First-principles data

Crystal	Space group	Method	Remark	Formation energy from the elements [eV atom⁻¹]
tetragonal Hf-Mn-Ir compound Hf3Mn2Ir	P4/mmm	SCAN+rVV10	doubtful: it includes the strain energy of another functional's geometry	-0.5
NbCoP	Pnma	PBEsol	-	-1.0